DFT results

| compound | symmetry | theory | theoretical band gap [eV] | measured |
|---|---|---|---|---|
| monoclinic CaI2 | C2/m, No. 12 | DD-r2SCANH with spin-orbit coupling | 5.39 | CaI2 (P-3m1): band gap = 6.0 eV |